GaY₉Zn₂ (Cmmm) by AM05 -> calculated VBM–CBM gap 0.0 eV
Cu₄Ni₇PdSn₄ (Pmmm) by HSEsol+SOC -> calculated VBM–CBM gap 0.0 eV
MnTe₈Ti (P422) by HISS (remark: doubtful: it relaxed to a cell whose proportions differ from the given one's by over 8%) -> calculated VBM–CBM gap 0.0 eV
AlIn₂Sb₃(100) (Pmmn), 12.5 Å film by DFT (PBEsol) -> calculated VBM–CBM gap 0.0 eV